Calculated properties

Crystal  System  Method  Remark  Intrinsic coercive field from the path's steepest slope (forward) [MV/cm]  Intrinsic coercive field from the path's steepest slope (backward) [MV/cm]
wurtzite Al0.75Sc0.25N with Be on 4.17% of the cation sites and O on 4.17% of the anion sites  stress-free, one quasi-random Al34Sc12Be2N46O2 cell, uniform polarization reversal through the layered hexagonal structure  PBEsol  the same calculation in r2SCAN+rVV10 missed its lab check; real films switch at far lower fields  13.0  12.7
wurtzite Al0.75Sc0.25N with B on 2.08% of the cation sites  stress-free, one quasi-random Al35Sc12BN48 cell, uniform polarization reversal through the layered hexagonal structure  PBEsol  the same calculation in r2SCAN+rVV10 missed its lab check; real films switch at far lower fields  13.8  13.6